Calculated properties

Calculations on AlB5N6 (space group Cm) (-1.2% biaxial strain in the (100) plane) with LDA yield an energy relative to the unstrained cell of 5.054 meV/atom and a mean in-plane stress, positive in tension of -10.35 GPa.

Calculations on willemite-II silicon nitride (-4.5% biaxial strain in the (110) plane, other dimensions held) with GFN1-xTB (tight binding) yield an energy relative to the unstrained cell of 73.61 meV/atom and a mean in-plane stress, positive in tension of -27.52 GPa.

With SCC-DFTB (tight binding), we obtain for lonsdaleite silicon (+2.4% uniaxial strain along [1-100], other dimensions held) an energy relative to the unstrained cell of 6.617 meV/atom and a uniaxial stress, positive in tension of 4.281 GPa.

With PET-MAD-S 1.6 (machine-learned potential), we obtain for NbNi3 (space group Pmmn) (+0.75% biaxial strain in the (001) plane) an energy relative to the unstrained cell of 1.444 meV/atom and a mean in-plane stress, positive in tension of 2.564 GPa.

With PBE+D3(BJ), we obtain for TaWMo2Se8 (space group Cm) (+0.75% uniaxial strain along [010]) an energy relative to the unstrained cell of 0.556 meV/atom and a uniaxial stress, positive in tension of 1.243 GPa.

With PET-MAD-S 1.6+D3(BJ) (machine-learned potential), we obtain for Ba3Sn2As4 (space group P2_1/c) (+3.6% uniaxial strain along [001], other dimensions held) an energy relative to the unstrained cell of 8.688 meV/atom and a uniaxial stress, positive in tension of 2.309 GPa.

With GGA-PBE, we obtain for MgZnO2 (space group P4/mmm) (+3% uniaxial strain along [110]) an energy relative to the unstrained cell of 5.375 meV/atom and a uniaxial stress, positive in tension of 5.017 GPa.

Calculations on W4S3Se5 (space group Cm) (+1.5% uniaxial strain along [010]) with GFN1-xTB (tight binding) yield an energy relative to the unstrained cell of 2.244 meV/atom and a uniaxial stress, positive in tension of 2.595 GPa.